Computed values

monoclinic As1 Mn1 S4 (No. 12), for T = 600 K by r2SCAN+rVV10 -> median velocity of phonons carrying heat along the worst-conducting direction 1.7 km/s, median phonon scattering time for heat-carrying modes in the direction of poorest heat conduction 30 ps
cubic ordered Ga0.25Al0.75Sb (No. 215) by r2SCAN+rVV10 -> centroid of the Ga-projected phonon DOS 161 1/cm, centroid of the Al-projected phonon DOS 280 1/cm, centroid of the Sb-projected phonon DOS 123 1/cm
monoclinic Al2 Mn1 S2 Se2 (No. 5) by r2SCAN and HSE06 (remark: signs depend on the cell's orientation) -> piezoelectric coefficient d14 -0.4 pC/N, piezoelectric coefficient d16 -3.4 pC/N, piezoelectric coefficient d21 -4.2 pC/N, piezoelectric coefficient d22 1.6 pC/N, piezoelectric coefficient d23 2.4 pC/N, piezoelectric coefficient d25 -3.2 pC/N
triclinic Ge1 S3 Tl2 (No. 2) by r2SCAN+rVV10 -> atomic volume 26.4 A^3/atom